wurtzite Al0.67Sc0.33N(0001) capacitor with short-circuited Mo(110) electrodes, 8 cation planes thick, ordered alloy with zigzag chains of the rarer cation, bcc Mo strained to fit the film, abrupt single-domain model, with Nb in place of the metal of the electrode's first plane at its top interface, polarized away from the top interface by r2SCAN+rVV10 (remark: not checked against measurements) => out-of-plane polarization in the film's middle as a share of the bulk's 104 %
tetragonal (P4mm) KNbO3(001) sandwiched between short-circuited Fe(001) electrodes, 17 cation layers, KO-terminated, bcc Fe strained to match the film, abrupt interfaces, single domain by r2SCAN+rVV10 (remark: not checked against measurements; carriers spilled into the film in r2SCAN+rVV10, so barriers and fields reflect a pinned band edge, not the interface) => out-of-plane polarization in the film's middle as a share of the bulk's 63 %